DFT results

[HSE06] B8 MgTe(11-20) surface, d_slab = 10.5 Å: electron affinity (EA) = 4.00 eV
[PBEsol] Ag₂SiTe₃(010) surface (P2₁/c, #14), d_slab = 7.3 Å: electron affinity (EA) = 4.56 eV